We ran PBEsol on ScInAlN3 (space group Imm2) (-1% uniaxial strain along [001]) and found that its first-shell Sc bond distance (max.) is 2.272 Å and its average transverse strain is 0.239 %.

When Cd₃S₂Se (space group Cm, No. 8) (-0.75% (100) biaxial strain) is calculated with TPSS, the conduction-band effective mass is 0.12 m0.

We ran MACE-MPA-0 (machine-learned potential) on Na₃TaO₈ (space group I4̄2m, No. 121) (remark: doubtful: it relaxed to a cell whose proportions differ from the given one's by over 8%; without LO-TO splitting) and found that its maximum zone-center phonon frequency (no LO-TO splitting) is 857 cm⁻¹.

We ran PBEsol on Sn2NbTiO6 (space group I4mm) (+3% biaxial strain in the (001) plane) (remark: doubtful) and found that its energy relative to the unstrained structure is 11.74 meV per atom.

When B₂NP (space group P6̄m2, No. 187) is calculated with PBE+rVV10L, the average volume per atom is 12.8 Å3/atom.

We ran PET-OMat-S (machine-learned potential) on Ag₂Cd (space group Immm, No. 71) (-2.4% (001) biaxial strain) and found that its energy relative to the unstrained structure is 7.512 meV per atom and its average in-plane normal stress (+ tensile, − compressive) is -2.494 GPa.

When MgTi (space group R-3m) (on the lattice of MgHf) is calculated with PET-OMat-S (machine-learned potential) (remark: without LO-TO splitting), the maximum zone-center phonon frequency (no LO-TO splitting) is 179 cm⁻¹.

We ran PBE on Pt3NiTe4 (space group R3m) (remark: doubtful: it includes the strain energy of another functional's geometry) and found that its E_form is -0.13 eV per atom.